First-principles data

HSE06 run on cubic GaAs, oxygen–vacancy complex (O(As)–V(Ga)), charge -1, spin 1/2, about Cs symmetry, nucleus: As with 4 Ga at 2.45 to 2.47 Å, 4.16 Å from the atom with the most spin, mean of 2 alike, the lower in isotropic coupling's size of 2 such (remark: the isotropic part lacks core polarization; in a test radical the isotropic part was over 25% off the all-electron value) finished: principal HFCC A(⁷⁵As), smallest in magnitude = -1.78 MHz, ⁷⁵As principal hyperfine coupling constant of intermediate magnitude = -2.04 MHz, ⁷⁵As principal hyperfine coupling constant of largest magnitude = 23.5 MHz
ωB97M(2)//PBE0-D3(BJ) run on the gas-phase reaction AlMe2(OiPr) → AlHMe2 + Me2CO (remark: not checked against measurements; the saddle lies below the separated products) finished: Δ‡H at 298 K (one step) = 137.6 kJ/mol
DD-PBE0 on HSE06 geometries run on α-quartz SiO2, fluorine–hydrogen complex (F(i)–H(i)), charge +1, spin 1/2, about C1 symmetry, nucleus: Si with 4 O at 1.59 to 1.69 Å, 1.69 Å from the atom with the most spin (remark: HSE06, which gave the structure, may spread the hole too far; the isotropic part lacks core polarization) finished: ²⁹Si isotropic hyperfine coupling constant = 26.4 MHz, b(²⁹Si) (A∥ = a + 2b) = -0.73 MHz
binary-encounter-Bethe (BEB) theory on Hartree-Fock orbitals with an ωB97M-V threshold run on gaseous toluene (remark: not checked against measurements) finished: total electron-impact ionization cross section at 10 eV = 0.388 Å², total electron-impact ionization cross section at 12 eV = 1.14 Å², total electron-impact ionization cross section at 15 eV = 2.47 Å², total electron-impact ionization cross section at 20 eV = 5.60 Å², total electron-impact ionization cross section at 30 eV = 10.4 Å², total electron-impact ionization cross section at 50 eV = 14.5 Å²